PBEsol run on VRu3 [Pm-3m] finished: second-order elastic constant C44 = 200.9 GPa, Drude ħω_p (rms average over x, y and z) = 7.898 eV, direction-averaged ρλ = 4.569 10⁻¹⁶ Ω m², Poisson's ratio (Voigt–Reuss–Hill average) = 0.279, polycrystalline P-wave velocity = 6.832 km s⁻¹, polycrystalline shear wave velocity = 3.782 km s⁻¹
MACE-MPA-0+D3(BJ) (machine-learned potential) run on NaAgAl2S4 [I-4] finished: second-order elastic constant C44 = 22.91 GPa, Poisson's ratio (Voigt–Reuss–Hill average) = 0.365, polycrystalline P-wave velocity = 5.004 km s⁻¹, polycrystalline shear wave velocity = 2.304 km s⁻¹, Debye temperature derived from elastic moduli = 278.1 K
PBEsol run on InGa3As3Sb [P3m1] finished: second-order elastic constant C44 = 26.77 GPa, Poisson's ratio (Voigt–Reuss–Hill average) = 0.274, empirically predicted hardness HV = 4.775 GPa, polycrystalline P-wave velocity = 4.312 km s⁻¹, polycrystalline shear wave velocity = 2.407 km s⁻¹, Debye temperature derived from elastic moduli = 271.1 K
PET-MAD-S 1.6 (machine-learned potential) run on CsCdBi [P4/nmm] finished: second-order elastic constant C44 = 6.76 GPa, Poisson's ratio (Voigt–Reuss–Hill average) = 0.254, polycrystalline P-wave velocity = 2.089 km s⁻¹, polycrystalline shear wave velocity = 1.200 km s⁻¹, Debye temperature derived from elastic moduli = 117.0 K
PET-OMAD-S (machine-learned potential) run on Cd5HgZn2Se8 [P3m1] finished: second-order elastic constant C44 = 14.25 GPa, Poisson's ratio (Voigt–Reuss–Hill average) = 0.360, polycrystalline P-wave velocity = 3.556 km s⁻¹, polycrystalline shear wave velocity = 1.661 km s⁻¹, Debye temperature derived from elastic moduli = 186.2 K
MACE-MPA-0 (machine-learned potential) run on TaRhNiCu [I-4m2] finished: second-order elastic constant C44 = 121.8 GPa, Poisson's ratio (Voigt–Reuss–Hill average) = 0.318, polycrystalline P-wave velocity = 5.350 km s⁻¹, polycrystalline shear wave velocity = 2.766 km s⁻¹, Debye temperature derived from elastic moduli = 385.4 K
PBEsol run on Fr3OI [P63/mmc] finished: second-order elastic constant C44 = 3.10 GPa, Poisson's ratio (Voigt–Reuss–Hill average) = 0.281, polycrystalline P-wave velocity = 1.685 km s⁻¹, polycrystalline shear wave velocity = 0.930 km s⁻¹, Debye temperature derived from elastic moduli = 89.36 K
PET-OMat-S (machine-learned potential) run on Ga2Al3PBi4 [R3m] finished: second-order elastic constant C44 = 21.03 GPa, Poisson's ratio (Voigt–Reuss–Hill average) = 0.265, polycrystalline P-wave velocity = 3.497 km s⁻¹, polycrystalline shear wave velocity = 1.977 km s⁻¹, Debye temperature derived from elastic moduli = 208.8 K
MACE-MPA-0 (machine-learned potential) run on Pb5SSe4 [I4/mmm] finished: second-order elastic constant C44 = 14.29 GPa, Poisson's ratio (Voigt–Reuss–Hill average) = 0.286, polycrystalline P-wave velocity = 3.089 km s⁻¹, polycrystalline shear wave velocity = 1.689 km s⁻¹, Debye temperature derived from elastic moduli = 181.2 K
EAM (force field) run on W5Fe [P4/mmm] finished: second-order elastic constant C44 = 140.1 GPa, Poisson's ratio (Voigt–Reuss–Hill average) = 0.283, polycrystalline P-wave velocity = 5.049 km s⁻¹, polycrystalline shear wave velocity = 2.777 km s⁻¹, Debye temperature derived from elastic moduli = 372.1 K
PET-OMat-S (machine-learned potential) run on YNiGe [P63/mmc] finished: second-order elastic constant C44 = 56.45 GPa, Poisson's ratio (Voigt–Reuss–Hill average) = 0.301, polycrystalline P-wave velocity = 4.808 km s⁻¹, polycrystalline shear wave velocity = 2.565 km s⁻¹, Debye temperature derived from elastic moduli = 323.8 K
SevenNet-0 (machine-learned potential) run on Sc4Au6CuPd [I4mm] finished: second-order elastic constant C44 = 25.63 GPa, Poisson's ratio (Voigt–Reuss–Hill average) = 0.401, polycrystalline P-wave velocity = 3.574 km s⁻¹, polycrystalline shear wave velocity = 1.455 km s⁻¹, Debye temperature derived from elastic moduli = 186.4 K
SevenNet-l3i5 (machine-learned potential) run on CrIr5 [P-62m] finished: second-order elastic constant C44 = 92.64 GPa, Poisson's ratio (Voigt–Reuss–Hill average) = 0.358, polycrystalline P-wave velocity = 4.839 km s⁻¹, polycrystalline shear wave velocity = 2.275 km s⁻¹, Debye temperature derived from elastic moduli = 315.3 K
PBEsol run on MgHfIrZn [F-43m] finished: second-order elastic constant C44 = 83.53 GPa, Drude ħω_p (rms average over x, y and z) = 4.730 eV, direction-averaged ρλ = 11.22 10⁻¹⁶ Ω m², Poisson's ratio (Voigt–Reuss–Hill average) = 0.341, polycrystalline P-wave velocity = 4.263 km s⁻¹, polycrystalline shear wave velocity = 2.094 km s⁻¹
PET-OMat-S (machine-learned potential) run on La2SnSe [R-3m] finished: second-order elastic constant C44 = 41.12 GPa, Poisson's ratio (Voigt–Reuss–Hill average) = 0.317, polycrystalline P-wave velocity = 3.640 km s⁻¹, polycrystalline shear wave velocity = 1.883 km s⁻¹, Debye temperature derived from elastic moduli = 197.2 K
PET-OMAD-S (machine-learned potential) run on InGaAlN3 [P3m1] finished: second-order elastic constant C44 = 63.44 GPa, Poisson's ratio (Voigt–Reuss–Hill average) = 0.294, empirically predicted hardness HV = 11.79 GPa, polycrystalline P-wave velocity = 6.873 km s⁻¹, polycrystalline shear wave velocity = 3.715 km s⁻¹, Debye temperature derived from elastic moduli = 533.3 K
PET-OMat-S (machine-learned potential) run on YCuOSe [P4/nmm] finished: second-order elastic constant C44 = 21.61 GPa, Poisson's ratio (Voigt–Reuss–Hill average) = 0.314, polycrystalline P-wave velocity = 4.491 km s⁻¹, polycrystalline shear wave velocity = 2.340 km s⁻¹, Debye temperature derived from elastic moduli = 305.8 K
PET-OMAD-S (machine-learned potential) run on Zn2Hg4Se5Te [P3m1] finished: second-order elastic constant C44 = 14.14 GPa, Poisson's ratio (Voigt–Reuss–Hill average) = 0.365, polycrystalline P-wave velocity = 3.091 km s⁻¹, polycrystalline shear wave velocity = 1.426 km s⁻¹, Debye temperature derived from elastic moduli = 158.5 K
GFN1-xTB (tight binding) run on Ti6N [P-31m] finished: second-order elastic constant C44 = 59.26 GPa, Poisson's ratio (Voigt–Reuss–Hill average) = 0.335, polycrystalline P-wave velocity = 7.480 km s⁻¹, polycrystalline shear wave velocity = 3.726 km s⁻¹, Debye temperature derived from elastic moduli = 498.3 K
PET-OMat-S (machine-learned potential) run on SrCdZn [P4/nmm] (remark: doubtful: it relaxed to a cell whose proportions differ from the given one's by over 8%) finished: second-order elastic constant C44 = 19.04 GPa, Poisson's ratio (Voigt–Reuss–Hill average) = 0.310, polycrystalline P-wave velocity = 3.047 km s⁻¹, polycrystalline shear wave velocity = 1.599 km s⁻¹, Debye temperature derived from elastic moduli = 175.5 K
PET-OMat-S (machine-learned potential) run on Cd4MnSeTe4 [R3m] (remark: not the ground state) finished: second-order elastic constant C44 = 11.66 GPa, Poisson's ratio (Voigt–Reuss–Hill average) = 0.338, polycrystalline P-wave velocity = 3.213 km s⁻¹, polycrystalline shear wave velocity = 1.588 km s⁻¹, Debye temperature derived from elastic moduli = 163.6 K
MACE-MPA-0 (machine-learned potential) run on BaLa2Pt [R3m] finished: second-order elastic constant C44 = 7.55 GPa, Poisson's ratio (Voigt–Reuss–Hill average) = 0.304, polycrystalline P-wave velocity = 2.271 km s⁻¹, polycrystalline shear wave velocity = 1.204 km s⁻¹, Debye temperature derived from elastic moduli = 115.9 K
PET-MAD-S 1.6 (machine-learned potential) run on Sc5Y3N8 [R-3m] finished: second-order elastic constant C44 = 144.0 GPa, Poisson's ratio (Voigt–Reuss–Hill average) = 0.173, polycrystalline P-wave velocity = 8.454 km s⁻¹, polycrystalline shear wave velocity = 5.317 km s⁻¹, Debye temperature derived from elastic moduli = 750.1 K
MACE-MPA-0 (machine-learned potential) run on CaB2TiO6 [R-3c] finished: second-order elastic constant C44 = 26.92 GPa, Poisson's ratio (Voigt–Reuss–Hill average) = 0.313, polycrystalline P-wave velocity = 7.627 km s⁻¹, polycrystalline shear wave velocity = 3.976 km s⁻¹, Debye temperature derived from elastic moduli = 598.0 K
rVV10 run on VMoSe3Te [P3m1] finished: second-order elastic constant C44 = 11.65 GPa, maximum site-projected spin moment = 0.924 μ_B, Poisson's ratio (Voigt–Reuss–Hill average) = 0.260
PET-OMat-S (machine-learned potential) run on Al3Co2 [P-3m1] finished: second-order elastic constant C44 = 72.27 GPa, Poisson's ratio (Voigt–Reuss–Hill average) = 0.268, polycrystalline P-wave velocity = 6.988 km s⁻¹, polycrystalline shear wave velocity = 3.937 km s⁻¹, Debye temperature derived from elastic moduli = 545.4 K
LDA run on HfWS2Te2 [P-6m2] finished: second-order elastic constant C44 = 13.18 GPa, Poisson's ratio (Voigt–Reuss–Hill average) = 0.269
PET-MAD-S 1.6 (machine-learned potential) run on KRhS2 [R-3m] finished: second-order elastic constant C44 = 46.12 GPa, Poisson's ratio (Voigt–Reuss–Hill average) = 0.243, polycrystalline P-wave velocity = 5.538 km s⁻¹, polycrystalline shear wave velocity = 3.228 km s⁻¹, Debye temperature derived from elastic moduli = 393.2 K
PET-OMat-S (machine-learned potential) run on La2Ni2GeSi [P-6m2] finished: second-order elastic constant C44 = 28.91 GPa, Poisson's ratio (Voigt–Reuss–Hill average) = 0.372, polycrystalline P-wave velocity = 4.229 km s⁻¹, polycrystalline shear wave velocity = 1.906 km s⁻¹, Debye temperature derived from elastic moduli = 232.2 K
MACE-MPA-0 (machine-learned potential) run on CsCa4P2As [P4/mmm] finished: second-order elastic constant C44 = 1.45 GPa, Poisson's ratio (Voigt–Reuss–Hill average) = 0.341
SevenNet-l3i5 (machine-learned potential) run on YNi2Ga4 [I4/mmm] finished: second-order elastic constant C44 = 11.18 GPa, Poisson's ratio (Voigt–Reuss–Hill average) = 0.395, polycrystalline P-wave velocity = 4.098 km s⁻¹, polycrystalline shear wave velocity = 1.708 km s⁻¹, Debye temperature derived from elastic moduli = 230.6 K
PET-OMat-S (machine-learned potential) run on Ga2AlBAs4 [P3m1] finished: second-order elastic constant C44 = 38.02 GPa, Poisson's ratio (Voigt–Reuss–Hill average) = 0.246, empirically predicted hardness HV = 6.538 GPa, polycrystalline P-wave velocity = 5.254 km s⁻¹, polycrystalline shear wave velocity = 3.048 km s⁻¹, Debye temperature derived from elastic moduli = 363.6 K